DFT results

At the PET-OMat-S (machine-learned potential) level, ordered HfGe0.5Si0.5S [P-4m2] (remark: without LO-TO splitting) shows a top zone-centre optical mode of 317 cm-1.
At the PET-MAD-S 1.6 (machine-learned potential) level, Zr5CuPb3 intermetallic [P63/mcm] (under biaxial strain of +0.5% in the (10-10) plane) shows a V/N of 22.1 A^3/atom.
At the MACE-MPA-0 (machine-learned potential) level, a sheet of InGaS2 (-0.5% biaxial strain in its plane) (remark: without LO-TO splitting) shows a top zone-centre optical mode of 304 cm-1.
At the rev-vdW-DF2 level, RuO4 (ruthenium tetroxide) [C2/c] (uniaxially strained by +1.6% along [001]) shows a strain energy E_s of 0.023 meV/atom and an axial stress under uniaxial loading (tensile positive) of 0.281 GPa.
At the PET-MAD-S 1.6 (machine-learned potential) level, B8N7P [Fmm2] (remark: doubtful: it includes the strain energy of another functional's geometry) shows an E_form of -0.96 eV per atom.
According to DFT-PBEsol, hafnium tantalum niobium carbide (HfTaNbC3) [P-3m1] (P-3m1 chemical order, 33% hetero-pairs) has a DOS within ~0.4 eV of E_F of 0.301 states/eV per atom.
According to PET-OMAD-S (machine-learned potential), indium gallium antimonide (In2GaSb3) [P3m1] has a V/N of 32.6 A^3/atom.
At the HSE06@PBE level, ordered In0.75Ga0.25Se [P3m1] (uniaxially strained by +2.4% along [1-100]) shows a theoretical bandgap of 0.74 eV.